DFT results

r2SCAN meta-GGA run on Sc₃Te (space group Cmcm), using the Sc₃Se cell parameters finished: mean nearest-neighbour distance = 2.856 Å, average nearest-neighbor distance at the 8-coordinate Te site = 2.863 Å
rev-vdW-DF2 run on In2GaAlAs4 (space group I-4) finished: volume = 26.4 Å3/atom
MACE-MPA-0 (machine-learned potential) run on NaCdPSe4 (space group I-4) (remark: doubtful: it relaxed to a cell whose proportions differ from the given one's by over 8%) finished: bulk modulus B_0 = 18 GPa
DD-r²SCANH run on AsB₂P (space group P4̄m2), biaxially strained by +1.5% in the (100) plane, cell otherwise fixed finished: computed energy gap = 1.77 eV
r2SCAN meta-GGA run on MgCd2WN4 (space group I-42m), on the lattice of MgZn2WN4 finished: mean nearest-neighbour distance = 1.926 Å, average nearest-neighbor distance at the 4-coordinate Cd site = 2.116 Å
r2SCAN meta-GGA run on AuCuInY (space group Imm2) finished: computed energy gap = 0.00 eV
HSE06 hybrid DFT run on Pb₅SiSn₂ (space group R3m) finished: density of states N(E) averaged over approximately E_F ± 0.4 eV = 0.176 states/eV per atom
DFT (PBEsol) run on AlCuF₄ (space group I4̄) finished: average electron effective mass = 0.72 m_e